| compound | space group | system | theory | result |
|---|---|---|---|---|
| orthorhombic BeHgS2 | Pmn21 | (010) slab, 22.9 Å film | DFT (PBEsol) | surface energy γ 0.34 J m-2 |
| rhombohedral Y8GaTe4S3 | R-3m | point defect Se_Te (site 1 of 2), 1 in 8 | hybrid DFT (HSE06) | mean density of states in a window of roughly ±0.4 eV centred on EF 0.304 states/eV per atom |
| SbSe2 | P-3m1 | sheet, 2 layers | rev-vdW-DF2 | work function 5.56 eV |
| orthorhombic Y3ZrAs4 | Cmmm | - | HISS | mean density of states in a window of roughly ±0.4 eV centred on EF 0.200 states/eV per atom |